Crystal & Symmetry & Theory & Calculated band gap [eV] \\
\hline
Zn3InAlSe6 & R3 & DFT-HSE06 & 2.34 \\